We ran r2SCAN+U+rVV10 on Cu2MnBr6 (space group C2/m) and found that its volume is 24 Å³ per atom.
We ran r2SCAN meta-GGA on CuGeTeO6 (space group Pc) and found that its volume is 10 Å³ per atom.
We ran HSE06 hybrid DFT on Li4BeO2(O2) (space group Cmcm) and found that its volume is 8 Å³ per atom.
When ZrTiW (space group Imma) is calculated with DFT (PBE), the volume is 19 Å³ per atom.